DFT results

| Formula | Space group | Case | Theory | Remark | Result |
|---|---|---|---|---|---|
| diamond cubic Si | Fd-3m | B on Si's site next to Te on Si's site, charge 0, spin 1/2, about Cs symmetry, nucleus: Si with 3 Si at 2.33 to 2.34 Å and 1 Te at 2.66 Å, with the most spin, mean of 2 alike | DD-PBE0 on HSE06 geometries | the cell is far too small for this state; sensitive to the k-mesh | atomic spin population (Voronoi partitioning) 0.079 electrons |
| (111) surface of CaF₂ | - | top Ca atom (originally bonded to 7 F) carrying 1 NMe2 (the surface has 1 F fewer), 1.52 nm² cell | r2SCAN+rVV10 | - | Bader atomic charge of Ca 1.67 e; total Bader charge of the ligands -0.79 e; Δz of the Ca atom (positive outward) 0.07 angstrom; minimum Ca-surface bond length 2.35 angstrom; remaining back-bond count of the Ca atom to the surface 6 |